{"compound": "SiHI2 adsorbed on Si-terminated CoSi2(111) precovered with 16.1 Si per nm²", "system": "1.12 nm² cell", "method": "rev-vdW-DF2", "remark": "this method missed its lab check on clean surfaces", "formation energy (against HI(g), SiH4(g) and H2(g)) [eV]": -2.33}
{"compound": "Ni(CO) on Ni(111)", "method": "rev-vdW-DF2", "remark": "this method missed its lab check", "formation energy (against Ni(s), CH4(g), H2O(g) and H2(g)) [eV]": 1.95}
{"compound": "SiH3SiH2SiH2 on the silicon-terminated PtSi(011) surface, Miller index referred to axes b < a < c", "method": "r²SCAN+rVV10//rev-vdW-DF2", "remark": "the same calculation in rev-vdW-DF2 missed its lab check", "formation energy (against SiH4(g) and H2(g)) [eV]": -1.19}
{"compound": "N_O defect in amorphous InGaZnO4", "system": "O site originally coordinated by two Ga (1.85, 1.86 Å) and one Zn (2.11 Å), Fermi level at the CBM, referenced to ½N2 and ½O2", "method": "HSE06 (relaxed in HSE06)", "remark": "a learned potential made the glass; not checked against measurements, and a related check on crystals missed; one site in one model; includes a lasting rearrangement of the glass", "formation energy (charge +1) [eV]": 5.21}
{"compound": "CH adsorbate on the Ni/Si-terminated NiSi(111) facet", "method": "r²SCAN+rVV10//rev-vdW-DF2", "remark": "the same calculation in rev-vdW-DF2 missed its lab check", "formation energy (against CH4(g) and H2(g)) [eV]": 0.95}
{"compound": "Ta(cyclo[CCHCHCHCH]) adsorbed on Al-terminated Al3Ta(110)", "method": "rev-vdW-DF2", "remark": "this method missed its lab check", "formation energy (against Ta(s), CH4(g) and H2(g)) [eV]": 5.76}
{"compound": "SiHCl adsorbed on Ni-terminated δ-Ni2Si(100) (axes b < a < c)", "method": "r²SCAN+rVV10//rev-vdW-DF2", "remark": "the same calculation in rev-vdW-DF2 missed its lab check", "formation energy (against SiH4(g), HCl(g) and H2(g)) [eV]": -2.37}
{"compound": "CCHCHC adsorbed at the Al-terminated γ-TiAl(110) surface", "method": "optB88-vdW//rev-vdW-DF2", "remark": "the same calculation in rev-vdW-DF2 missed its lab check", "formation energy (against CH4(g) and H2(g)) [eV]": 3.94}
{"compound": "Ta(NH)Br3 adsorbed on (10-11)-oriented ε-TaN terminated by nitrogen atoms", "method": "optB88-vdW//rev-vdW-DF2", "remark": "the same calculation in rev-vdW-DF2 missed its lab check; some starts fell apart, so it may be short-lived", "formation energy (against Ta(s), HBr(g), NH3(g) and H2(g)) [eV]": -7.64}
{"compound": "Cp adsorbed on Ir(111)", "method": "rev-vdW-DF2", "remark": "this method missed its lab check", "formation energy (against CH4(g) and H2(g)) [eV]": 3.66}
{"compound": "V_Si near the Si4O5N2/Si(001) interface", "system": "on the Si side, 5.0 Å from interface 2, site with 4 Si nearest neighbors, Fermi level at the Si valence band maximum, Si reservoir", "method": "HISS", "remark": "one site in one model; the carrier is trapped on other atoms nearby; not checked against measurements", "formation energy (charge -2) [eV]": 5.78}
{"compound": "F_O in amorphous In-Ga-Zn-O (In:Ga:Zn = 1:4:1)", "system": "½F2 and ½O2 reservoirs, electron chemical potential at the CBM, O site with Ga/Zn/In bonds of 1.91/1.92/2.44 Å in the defect-free cell", "method": "HSE06 (relaxed in HSE06)", "remark": "a learned potential made the glass; not checked against measurements; one site in one model", "formation energy (charge +1) [eV]": -0.89, "formation energy (charge -1) [eV]": -0.09}
{"compound": "CH3C(CH3)CH3 on Ru(10-11)", "method": "r²SCAN+rVV10//rev-vdW-DF2", "remark": "the same calculation in rev-vdW-DF2 missed its lab check", "formation energy (against CH4(g) and H2(g)) [eV]": 2.00}
{"compound": "adsorbed oxygen atom on a rhodium (111) surface already carrying 1.9 cyclopentadienyl ligands per square nanometer", "system": "cell cross-section 1.57 nm^2", "method": "optB88-vdW//rev-vdW-DF2", "remark": "the same calculation in rev-vdW-DF2 missed its lab check on clean surfaces", "formation energy (against H2O(g) and H2(g)) [eV]": 0.13}
{"compound": "near-interfacial H_i defect in an a-HfO2/a-In3GaZn2O8 stack", "system": "5.6 Å into the amorphous HfO2 from interface 2, bonded to 1 Hf + 1 O at charge +1, bonded to 2 Hf at charge -1, Fermi level at the VBM of amorphous In3GaZn2O8, against H2 molecules", "method": "HSE06", "remark": "one site in one model; not checked against measurements", "formation energy (charge +1) [eV]": -2.96, "formation energy (charge -1) [eV]": 3.86}
{"compound": "Ni(iPr-dad) adsorbed on Al/Ni-terminated NiAl(110)", "system": "iPr-dad: 1,4-diisopropyl-1,4-diazabutadiene", "method": "r²SCAN+rVV10//rev-vdW-DF2", "remark": "the same calculation in rev-vdW-DF2 missed its lab check", "formation energy (against Ni(s), CH4(g), NH3(g) and H2(g)) [eV]": 7.89}
{"compound": "SiFI adsorbed on the Si-terminated (10-11) surface of hexagonal MoSi2", "method": "rev-vdW-DF2", "remark": "this method missed its lab check; the surface itself rearranges", "formation energy (against HF(g), SiH4(g), HI(g) and H2(g)) [eV]": -2.98}
{"compound": "V_Al at the fcc Al(110) surface", "system": "unreconstructed surface", "method": "r2SCAN", "remark": "not checked against measurements; this ideal face wouldn't be stable in equilibrium", "formation energy (against the bulk) [eV]": 0.07}
{"compound": "surface-bound CH2CHCH on silicon-terminated TaSi2(10-12)", "method": "r²SCAN+rVV10//rev-vdW-DF2", "remark": "the same calculation in rev-vdW-DF2 missed its lab check", "formation energy (against CH4(g) and H2(g)) [eV]": 2.52}
{"compound": "an O vacancy near the interface of amorphous HfO2 on amorphous InGa3Zn2O8", "system": "0.7 Å into the amorphous InGa3Zn2O8 from interface 1, at a site bonded to 1 Ga + 1 Hf + 1 Zn, Fermi level at the VBM of amorphous InGa3Zn2O8, against O2 molecules", "method": "HISS", "remark": "one site in one model; not checked against measurements", "formation energy (charge 0) [eV]": 3.54}
{"compound": "an O vacancy near the interface of SiO2 on 4H-SiC(11-20)", "system": "2.0 Å into the amorphous SiO2 from interface 1, at a site bonded to 2 Si, Fermi level at the VBM of 4H-SiC, against O2 molecules", "method": "HSE06", "remark": "one site in one model; the carrier is trapped on other atoms nearby; not checked against measurements", "formation energy (charge -1) [eV]": 8.76}
{"compound": "Mo(C6H6)(NH2) adsorbate on the mixed molybdenum/nitrogen termination of beta-Mo2N(001)", "method": "r²SCAN+rVV10//rev-vdW-DF2", "remark": "the same calculation in rev-vdW-DF2 missed its lab check", "formation energy (against Mo(s), CH4(g), NH3(g) and H2(g)) [eV]": 5.34}
{"compound": "F_O in amorphous In-Ga-Zn-O (In:Ga:Zn = 3:1:1)", "system": "site: O, original coordination: 2 Zn (2.00, 2.06 Å) + 2 In (2.12, 2.21 Å), Fermi level: CBM, reference states: ½F2 and ½O2", "method": "HSE06", "remark": "a learned potential made the glass; not checked against measurements; one site in one model", "formation energy (charge +1) [eV]": -1.14}
{"compound": "adsorbed cyclo-CH2CH2CH2CH2CH2CH on the (321) surface of molybdenum", "method": "rev-vdW-DF2", "remark": "this method missed its lab check", "formation energy (against CH4(g) and H2(g)) [eV]": 3.12}
{"compound": "atomic Si on the mixed Al/Rh-terminated RhAl(110) surface", "method": "r²SCAN+rVV10//rev-vdW-DF2", "remark": "the same calculation in rev-vdW-DF2 missed its lab check", "formation energy (against SiH4(g) and H2(g)) [eV]": -0.41}
{"compound": "interstitial O in amorphous In-Ga-Zn oxide (In:Ga:Zn = 1:3:6)", "system": "at a site where it rests at charge 0 as a peroxide ion, with O bonded to Zn at 2.04 Å, In at 2.27 Å, Zn at 2.34 Å, and O bonded to Zn at 1.99 Å, Zn at 2.12 Å, Fermi level at the conduction band minimum, against ½O2", "method": "HISS", "remark": "a learned potential made the glass; not checked against measurements, and a related check on crystals missed; a single hole may be bound too weakly; one site in one model", "formation energy (charge -1) [eV]": -0.34}
{"compound": "SiHF adsorbed on Co/Si-terminated CoSi(100)", "method": "rev-vdW-DF2", "remark": "this method missed its lab check", "formation energy (against HF(g), SiH4(g) and H2(g)) [eV]": -1.95}
{"compound": "single O2 molecule in an interstitial position in amorphous 1:1 Ga-Zn oxide", "system": "EF = E_CBM, with respect to O2(g), site bordering a void, geometry at charge 0: spin-triplet O2, both O atoms without metal bonds", "method": "HSE06", "remark": "a learned potential made the glass; not checked against measurements, and a related check on crystals missed; without dispersion; one site in one model", "formation energy (charge 0) [eV]": 1.16, "formation energy (charge -1) [eV]": 0.31, "formation energy (charge -2) [eV]": -0.38}
{"compound": "Cl on O's site in amorphous In-Ga-Zn oxide (In:Ga:Zn = 10:1:1)", "system": "at an O site originally bonded to In at 2.15 Å, In at 2.15 Å, In at 2.21 Å, In at 2.21 Å, Fermi level at the conduction band minimum, against ½Cl2 and ½O2", "method": "r2SCAN", "remark": "a learned potential made the glass; not checked against measurements; one site in one model", "formation energy (charge +1) [eV]": 2.47}
{"compound": "cyclo[C(CH2CH3)CH2CH2CHCH] adsorbed on RuSi(110) (CsCl structure) with mixed Ru/Si termination", "method": "rev-vdW-DF2", "remark": "this method missed its lab check", "formation energy (against CH4(g) and H2(g)) [eV]": 5.45}
{"compound": "N_O in amorphous In-Ga-Zn-O (In:Ga:Zn = 2:2:1)", "system": "O site originally coordinated by Ga (1.79 Å) and two In (2.10, 2.12 Å), EF at the CBM, referenced to ½N2 and ½O2", "method": "r2SCAN", "remark": "a learned potential made the glass; not checked against measurements, and a related check on crystals missed; a single hole may be bound too weakly; one site in one model", "formation energy (charge 0) [eV]": 4.53}
{"compound": "SiH2N(CH3)2 adsorbed on Si-terminated NbSi2(10-12)", "method": "rev-vdW-DF2", "remark": "this method missed its lab check", "formation energy (against CH4(g), NH3(g), SiH4(g) and H2(g)) [eV]": -0.09}